Relaxed structures from a DFT study of H2 adsorbed on Al-terminated γ-TiAl(110) precovered with 13.9 N per nm²

They can include metastable forms and reference structures, such as a clean host or a free molecule. Learned potentials proposed many of the starting structures, and made any amorphous part.

A slab (Al48H2N19Ti36), relaxed in rev-vdW-DF2 with the first 48 atoms held:
105
Lattice="12.1905 0 0 -4.0635 11.2331 0 0 0 25" pbc="T T F"
Al 0 1.404 6
Al 4.064 1.404 6
Al 8.127 1.404 6
Al 0 4.212 6
Al 4.064 4.212 6
Al 8.127 4.212 6
Al 0 7.021 6
Al 4.064 7.021 6
Al 8.127 7.021 6
Al 0 9.829 6
Al 4.064 9.829 6
Al 8.127 9.829 6
Ti 2.032 0 7.404
Ti 6.095 0 7.404
Ti 10.159 0 7.404
Ti 2.032 2.808 7.404
Ti 6.095 2.808 7.404
Ti 10.159 2.808 7.404
Ti -2.032 5.617 7.404
Ti 2.032 5.617 7.404
Ti 6.095 5.617 7.404
Ti -2.032 8.425 7.404
Ti 2.032 8.425 7.404
Ti 6.095 8.425 7.404
Al 0 1.404 8.808
Al 4.064 1.404 8.808
Al 8.127 1.404 8.808
Al 0 4.212 8.808
Al 4.064 4.212 8.808
Al 8.127 4.212 8.808
Al 0 7.021 8.808
Al 4.064 7.021 8.808
Al 8.127 7.021 8.808
Al 0 9.829 8.808
Al 4.064 9.829 8.808
Al 8.127 9.829 8.808
Ti 2.032 0 10.212
Ti 6.095 0 10.212
Ti 10.159 0 10.212
Ti 2.032 2.808 10.212
Ti 6.095 2.808 10.212
Ti 10.159 2.808 10.212
Ti -2.032 5.617 10.212
Ti 2.032 5.617 10.212
Ti 6.095 5.617 10.212
Ti -2.032 8.425 10.212
Ti 2.032 8.425 10.212
Ti 6.095 8.425 10.212
Al 3.96 1.348 11.523
Al 8.177 4.144 11.477
Al 8.155 7.024 11.489
Al -0.071 7.074 11.51
Al 4.031 9.951 11.541
Al -0.002 1.391 11.597
Al 8.092 1.428 11.644
Al 4.152 6.927 11.572
Al 8.152 9.722 11.604
Al -0.036 9.839 11.566
Al -0.132 4.188 11.688
Al 4.188 4.188 11.659
N 1.913 4.265 11.76
N 1.909 7.075 11.774
Ti 2.243 2.825 13.048
Ti 10.085 5.718 13.04
Ti -2.056 11.073 12.966
Ti 5.833 2.348 13.116
Ti 10.015 2.829 13.155
Ti 2.386 8.529 13.18
Ti 5.575 8.454 13.211
Ti 6.832 5.523 13.271
Ti 2.351 5.713 13.309
N 8.592 4.408 13.407
N -0.852 4.212 13.494
N 3.9 7.236 13.529
N -3.51 9.872 13.523
N 7.839 1.757 13.6
Ti 7.022 11.065 13.738
Ti 7.081 0.064 14.153
N -1.691 7.207 14.195
Ti 8.719 7.986 14.209
Al 0.27 10.268 14.191
N 5.301 0.693 14.28
N 6.026 3.927 14.296
N 6.656 7.071 14.393
N 10.577 1.531 14.615
N 1.19 8.78 14.636
N 5.982 9.757 14.616
Al 4.144 4.064 14.654
Al 3.583 1.376 14.805
Al 7.739 3.406 14.791
Al 0.528 4.188 14.77
N 1.151 5.902 14.779
Al 0.061 7.34 14.754
N -1.28 10.89 14.986
Al 0.245 1.673 15.121
Al 4.644 6.638 15.216
Al -3.024 10.382 15.495
Al 8.981 1.445 15.582
Al 4.398 9.53 15.693
Al 6.673 8.349 15.857
N 3.822 11.231 15.869
N 8.473 8.693 15.973
N 4.947 7.973 16.456
H -1.049 7.638 16.775
H -0.329 7.628 17.027

A slab (Al48H2N19Ti36), relaxed in rev-vdW-DF2 with the first 48 atoms held:
105
Lattice="12.1905 0 0 -4.0635 11.2331 0 0 0 25" pbc="T T F"
Al 0 1.404 6
Al 4.064 1.404 6
Al 8.127 1.404 6
Al 0 4.212 6
Al 4.064 4.212 6
Al 8.127 4.212 6
Al 0 7.021 6
Al 4.064 7.021 6
Al 8.127 7.021 6
Al 0 9.829 6
Al 4.064 9.829 6
Al 8.127 9.829 6
Ti 2.032 0 7.404
Ti 6.095 0 7.404
Ti 10.159 0 7.404
Ti 2.032 2.808 7.404
Ti 6.095 2.808 7.404
Ti 10.159 2.808 7.404
Ti -2.032 5.617 7.404
Ti 2.032 5.617 7.404
Ti 6.095 5.617 7.404
Ti -2.032 8.425 7.404
Ti 2.032 8.425 7.404
Ti 6.095 8.425 7.404
Al 0 1.404 8.808
Al 4.064 1.404 8.808
Al 8.127 1.404 8.808
Al 0 4.212 8.808
Al 4.064 4.212 8.808
Al 8.127 4.212 8.808
Al 0 7.021 8.808
Al 4.064 7.021 8.808
Al 8.127 7.021 8.808
Al 0 9.829 8.808
Al 4.064 9.829 8.808
Al 8.127 9.829 8.808
Ti 2.032 0 10.212
Ti 6.095 0 10.212
Ti 10.159 0 10.212
Ti 2.032 2.808 10.212
Ti 6.095 2.808 10.212
Ti 10.159 2.808 10.212
Ti -2.032 5.617 10.212
Ti 2.032 5.617 10.212
Ti 6.095 5.617 10.212
Ti -2.032 8.425 10.212
Ti 2.032 8.425 10.212
Ti 6.095 8.425 10.212
Al 4.106 6.909 11.377
Al 4.032 1.324 11.456
Al 4.113 4.093 11.478
Al 0.01 1.322 11.587
Al 8.118 1.433 11.642
Al -0.047 4.146 11.627
Al 8.086 4.272 11.641
Al -0.027 9.839 11.554
Al 8.15 9.846 11.6
Al 4.102 9.957 11.588
Al -0.049 7.086 11.671
Al 8.102 7.111 11.726
N 2.034 4.174 11.806
N 1.939 7.037 11.811
Ti -1.996 5.632 12.946
Ti 2.17 0.019 13.012
Ti 5.663 8.224 13.014
Ti 10.05 2.843 13.119
Ti 5.875 2.217 13.175
Ti 2.422 2.737 13.223
Ti 5.754 5.394 13.191
Ti 2.663 8.381 13.188
Ti -2.091 8.454 13.221
N -3.856 11.214 13.187
Ti 2.59 5.577 13.275
Ti 6.362 11.049 13.322
N -0.73 4.178 13.421
N 4.106 6.911 13.353
N 8.784 4.367 13.472
N -0.741 7.107 13.5
N 7.878 1.728 13.621
Ti 3.177 11.158 14.088
Al 0.436 10.232 14.171
N 6.006 3.771 14.332
N 5.497 0.609 14.384
N 6.471 6.715 14.41
N 6.489 9.449 14.411
N 10.537 1.456 14.517
Al 7.747 8.022 14.585
N 1.5 8.814 14.638
N 1.275 2.476 14.718
Al 0.562 4.14 14.693
Al 0.586 7.24 14.736
Al 7.773 3.51 14.757
Al 0.109 1.066 14.928
N 1.469 5.681 14.883
N -1.075 11.001 14.977
Al 3.911 1.394 15.091
Al 4.257 3.979 15.077
N -2.797 8.593 15.05
Al 4.735 6.744 15.33
Al 8.965 1.462 15.525
Al 4.908 9.336 15.468
Al -2.637 10.297 15.7
N 4.214 11.001 15.662
H -1.126 7.61 16.119
H -0.524 7.336 16.534

A slab (Al48H2N19Ti36), relaxed in rev-vdW-DF2 with the first 48 atoms held:
105
Lattice="12.1905 0 0 -4.0635 11.2331 0 0 0 25" pbc="T T F"
Al 0 1.404 6
Al 4.064 1.404 6
Al 8.127 1.404 6
Al 0 4.212 6
Al 4.064 4.212 6
Al 8.127 4.212 6
Al 0 7.021 6
Al 4.064 7.021 6
Al 8.127 7.021 6
Al 0 9.829 6
Al 4.064 9.829 6
Al 8.127 9.829 6
Ti 2.032 0 7.404
Ti 6.095 0 7.404
Ti 10.159 0 7.404
Ti 2.032 2.808 7.404
Ti 6.095 2.808 7.404
Ti 10.159 2.808 7.404
Ti -2.032 5.617 7.404
Ti 2.032 5.617 7.404
Ti 6.095 5.617 7.404
Ti -2.032 8.425 7.404
Ti 2.032 8.425 7.404
Ti 6.095 8.425 7.404
Al 0 1.404 8.808
Al 4.064 1.404 8.808
Al 8.127 1.404 8.808
Al 0 4.212 8.808
Al 4.064 4.212 8.808
Al 8.127 4.212 8.808
Al 0 7.021 8.808
Al 4.064 7.021 8.808
Al 8.127 7.021 8.808
Al 0 9.829 8.808
Al 4.064 9.829 8.808
Al 8.127 9.829 8.808
Ti 2.032 0 10.212
Ti 6.095 0 10.212
Ti 10.159 0 10.212
Ti 2.032 2.808 10.212
Ti 6.095 2.808 10.212
Ti 10.159 2.808 10.212
Ti -2.032 5.617 10.212
Ti 2.032 5.617 10.212
Ti 6.095 5.617 10.212
Ti -2.032 8.425 10.212
Ti 2.032 8.425 10.212
Ti 6.095 8.425 10.212
Al 4.128 6.925 11.411
Al 4.017 1.301 11.47
Al 0.011 1.356 11.507
Al 4.071 4.034 11.471
Al -0.018 9.819 11.538
Al 8.143 1.428 11.627
Al -0.044 4.116 11.638
Al 8.134 7.079 11.584
Al 8.168 9.831 11.592
Al 4.14 9.902 11.615
Al 8.069 4.303 11.689
Al -0.028 7.104 11.653
N 2.014 4.145 11.806
N 1.962 7.022 11.82
Ti -1.934 5.617 12.865
Ti 5.899 2.195 13.136
Ti 10.048 2.775 13.146
Ti -1.875 11.083 13.078
Ti 2.314 2.622 13.217
Ti 5.624 5.257 13.183
Ti 5.798 8.078 13.189
Ti 2.701 8.346 13.244
Ti 6.375 10.955 13.244
Ti 2.569 5.515 13.269
N -0.757 4.125 13.442
N 4.108 6.849 13.379
Ti -2.252 8.34 13.359
N -0.745 7.105 13.465
N -3.78 10.674 13.464
N 7.939 1.791 13.609
N 8.684 4.643 13.695
Ti 3.206 11.187 14.034
Al 0.452 10.165 14.168
N 5.505 0.572 14.3
Al 8.185 6.541 14.313
N 10.608 1.321 14.399
N 5.961 3.683 14.368
N 6.378 6.554 14.446
N 6.334 9.44 14.515
Al 0.526 4.047 14.722
Al 0.601 7.164 14.68
N 1.493 8.743 14.667
N 1.224 2.373 14.757
Al 7.751 3.438 14.777
N -1.108 10.958 14.815
N 1.436 5.591 14.892
Al 0.173 0.88 15.039
Al 3.894 1.306 15.024
N 9.033 8.049 14.986
Al 4.199 3.878 15.089
Al 8.085 9.613 15.202
Al 4.679 6.654 15.382
Al 9.053 1.396 15.492
Al 4.728 9.299 15.469
N 4.132 11.015 15.665
H 1.894 11.047 17.377
H 1.283 11.029 17.818

A slab (Al48N19Ti36), relaxed in rev-vdW-DF2 with the first 48 atoms held:
103
Lattice="12.1905 0 0 -4.0635 11.2331 0 0 0 25" pbc="T T F"
Al 0 1.404 6
Al 4.064 1.404 6
Al 8.127 1.404 6
Al 0 4.212 6
Al 4.064 4.212 6
Al 8.127 4.212 6
Al 0 7.021 6
Al 4.064 7.021 6
Al 8.127 7.021 6
Al 0 9.829 6
Al 4.064 9.829 6
Al 8.127 9.829 6
Ti 2.032 0 7.404
Ti 6.095 0 7.404
Ti 10.159 0 7.404
Ti 2.032 2.808 7.404
Ti 6.095 2.808 7.404
Ti 10.159 2.808 7.404
Ti -2.032 5.617 7.404
Ti 2.032 5.617 7.404
Ti 6.095 5.617 7.404
Ti -2.032 8.425 7.404
Ti 2.032 8.425 7.404
Ti 6.095 8.425 7.404
Al 0 1.404 8.808
Al 4.064 1.404 8.808
Al 8.127 1.404 8.808
Al 0 4.212 8.808
Al 4.064 4.212 8.808
Al 8.127 4.212 8.808
Al 0 7.021 8.808
Al 4.064 7.021 8.808
Al 8.127 7.021 8.808
Al 0 9.829 8.808
Al 4.064 9.829 8.808
Al 8.127 9.829 8.808
Ti 2.032 0 10.212
Ti 6.095 0 10.212
Ti 10.159 0 10.212
Ti 2.032 2.808 10.212
Ti 6.095 2.808 10.212
Ti 10.159 2.808 10.212
Ti -2.032 5.617 10.212
Ti 2.032 5.617 10.212
Ti 6.095 5.617 10.212
Ti -2.032 8.425 10.212
Ti 2.032 8.425 10.212
Ti 6.095 8.425 10.212
Al 4.107 6.906 11.373
Al 4.03 1.323 11.456
Al 4.114 4.092 11.478
Al 0.01 1.323 11.588
Al 8.119 1.433 11.641
Al -0.047 4.146 11.629
Al 8.086 4.271 11.641
Al -0.028 9.84 11.558
Al 8.15 9.844 11.602
Al 4.102 9.959 11.586
Al -0.054 7.085 11.667
Al 8.104 7.111 11.725
N 2.033 4.174 11.805
N 1.937 7.04 11.812
Ti 2.167 0.018 13.015
Ti -1.998 5.632 12.951
Ti 5.663 8.223 13.01
Ti 10.049 2.844 13.121
Ti 5.876 2.218 13.171
Ti 2.418 2.736 13.221
Ti 5.755 5.393 13.192
Ti 2.677 8.382 13.184
Ti -2.093 8.457 13.238
N -3.86 11.218 13.182
Ti 2.594 5.574 13.272
N 4.109 6.907 13.349
Ti 6.359 11.052 13.321
N -0.73 4.178 13.423
N 8.782 4.365 13.472
N -0.739 7.101 13.506
N 7.879 1.727 13.619
Ti 3.173 11.159 14.087
Al 0.432 10.231 14.182
N 6.005 3.769 14.332
N 5.493 0.611 14.38
N 6.468 6.715 14.41
N 6.479 9.451 14.407
N 10.536 1.456 14.519
Al 7.736 8.027 14.594
N 1.51 8.82 14.641
N 1.275 2.471 14.717
Al 0.558 4.133 14.698
Al 0.63 7.231 14.683
Al 7.772 3.51 14.76
Al 0.109 1.059 14.932
N 1.476 5.666 14.898
N -2.814 8.612 15.035
N -1.077 11.008 14.982
Al 3.91 1.399 15.09
Al 4.256 3.981 15.077
Al 4.733 6.743 15.33
Al 8.963 1.461 15.525
Al 4.897 9.334 15.462
Al -2.63 10.295 15.714
N 4.208 11.001 15.661
